Computed values

Co4Mn2GaSi (#123), periodic 1/1 multilayer
functional: PET-OMat-S (machine-learned potential)
bulk modulus: 202 GPa

Pb2SeS (#164), periodic 3/3 multilayer
functional: r²SCAN
average volume per atom: 28.0 Å³ per atom

LiTlBr4 (#12)
functional: PET-OMat-S+D3(BJ) (machine-learned potential)
bulk modulus: 17 GPa

Sr2Cu2AlGaN2 (#99), periodic 1/1 multilayer
functional: PBEsol+D3(BJ)-ATM
average volume per atom: 16.3 Å³ per atom

Ca6S5 (C2/m)
functional: r²SCAN
average distance from Ca to its 5 nearest neighbors: 2.846 angstrom

Ta2Cr3Co (#166)
functional: MACE-MPA-0 (machine-learned potential)
bulk modulus: 204 GPa

PtPdNiAl (#47)
functional: PBEsol
D(E) averaged from about 0.4 eV below to about 0.4 eV above EF: 0.859 states/eV per atom
spin polarization around the Fermi energy: -16.45 %
maximum spin magnetic moment on a single atom: 0.303 μB
highest zone-center phonon frequency of the computed cell: 282.8 cm-1

PdPtTe2 (#164), periodic 1/1 multilayer
functional: PBEsol
D(E) averaged from about 0.4 eV below to about 0.4 eV above EF: 0.520 states/eV per atom